Simulation summary

PET-OMat-S (machine-learned potential) run on Pd₂CdCu₃ [P4/mmm, no. 123] (remark: doubtful: the cell is unstable against strain in DFT) finished: elastic constant C11 = 117.9 GPa, elastic constant C12 = 132.5 GPa, elastic constant C13 = 115.4 GPa, elastic constant C33 = 153.3 GPa, elastic constant C44 = 67.79 GPa
SevenNet-l3i5 (machine-learned potential) run on K2SrO2 [P-3m1] (remark: doubtful: it relaxed to a cell whose proportions differ from the given one's by over 8%) finished: elastic constant C11 = 58.63 GPa, elastic constant C12 = 18.42 GPa, elastic constant C13 = 0.01 GPa, elastic constant C33 = 0.01 GPa, elastic constant C44 = 0.00 GPa
vdW-DF3-opt2 run on Na₂HgSiS₄ [I4̄2m, no. 121] finished: elastic constant C11 = 47.91 GPa, elastic constant C12 = 39.01 GPa, elastic constant C13 = 29.51 GPa, elastic constant C33 = 62.58 GPa, elastic constant C44 = -0.50 GPa
DFT-PBEsol run on MnFeZn2 [Fm-3m] (remark: doubtful: the cell is unstable against strain in DFT) finished: elastic constant C11 = 139.4 GPa, elastic constant C12 = 159.4 GPa, elastic constant C44 = 123.6 GPa